Computed values

RbF5 [I41/amd] by PET-MAD-S 1.6 (machine-learned potential) (remark: doubtful: it relaxed to a cell whose proportions differ from the given one's by over 8%) -> formation energy -0.97 eV/atom
HfSn2Se6, sheet by r2SCAN+rVV10 (remark: doubtful: it includes the strain energy of another functional's geometry) -> formation energy -0.70 eV/atom
Zr6FeSb2 [P-62m] by PBEsol -> formation energy -0.58 eV/atom
Pb2H2Cl4 [P21/c] by rVV10 -> formation energy -0.66 eV/atom
NpSb [P4/mmm] by PBEsol -> formation energy -0.01 eV/atom
NbMo3Se2Te6 [P3m1] by vdW-DF2 -> formation energy -0.29 eV/atom
Fe6Cu3PdNi2 [P4/mmm] by r2SCAN -> formation energy 0.03 eV/atom
Au3Hg2In3Se8 [P-4] by LDA (remark: doubtful: it includes the strain energy of another functional's geometry) -> formation energy -0.22 eV/atom
SrNiYTaO6 [F-43m] by SCAN+rVV10 -> formation energy -2.96 eV/atom
Cr5Se4 [I4/m] by r2SCAN -> formation energy -0.17 eV/atom
In4GaAs4Bi [R3m] by r2SCAN -> formation energy -0.31 eV/atom
TaW5 [C2/m] by PET-OMAD-S (machine-learned potential) -> formation energy -0.05 eV/atom